{"formula": "orthorhombic copper metasilicate", "sg": "Pmma, No. 51", "case": "neutral missing O atom (V_{O}), site 4j at 0.09 0.5 0.22, O-rich", "xc": "r²SCAN+rVV10", "unrelaxed formation energy [eV]": 5.32, "change of net moment [μB]": 0.0}
{"formula": "triclinic C20H24CuN18O8", "sg": "P-1, No. 2", "case": "neutral missing H atom (V_{H}), site 2i at 0.43 0.81 0.41, H-rich", "xc": "r²SCAN+rVV10", "unrelaxed formation energy [eV]": 2.55, "change of net moment [μB]": 1}
{"formula": "Mo2GaC MAX phase", "sg": "P63/mmc, No. 194", "case": "neutral missing Mo atom (V_{Mo}), Mo-rich", "xc": "DFT (r2SCAN)", "unrelaxed formation energy [eV]": 1.52, "change of net moment [μB]": 0.0}
{"formula": "cubic Ti7VN8", "sg": "Fm-3m, No. 225", "case": "neutral missing Ti atom (Va_{Ti}), site 4a at 0 0 0, Ti-rich", "xc": "DFT (r2SCAN)", "unrelaxed formation energy [eV]": 3.89, "change of net moment [μB]": 1.2}
{"formula": "orthorhombic HfSnO4", "sg": "Cmmm, No. 65", "case": "neutral missing Sn atom (V_{Sn}), Sn-rich", "xc": "DFT (r2SCAN)", "unrelaxed formation energy [eV]": 14.01, "change of net moment [μB]": 2}
{"formula": "monoclinic Cu2CdGeSeS3", "sg": "Cm, No. 8", "case": "neutral missing S atom (V_{S}), site 2a at 0.89 0 0.75, S-rich", "xc": "DFT (r2SCAN)", "unrelaxed formation energy [eV]": 3.20, "change of net moment [μB]": 0.0}
{"formula": "triclinic SrBi6V4O20", "sg": "P-1, No. 2", "case": "neutral missing O atom (Va_{O}), site 2i at 0.33 0.91 0.9, O-rich", "xc": "DFT (r2SCAN)", "unrelaxed formation energy [eV]": 4.28, "change of net moment [μB]": 0.0}
{"formula": "hexagonal Zr4Al3C6", "sg": "P63/mmc, No. 194", "case": "neutral missing Al atom (V_{Al}), site 4f at 1/3 2/3 0.69, Al-rich", "xc": "DFT (r2SCAN)", "unrelaxed formation energy [eV]": 5.56, "change of net moment [μB]": 0.0}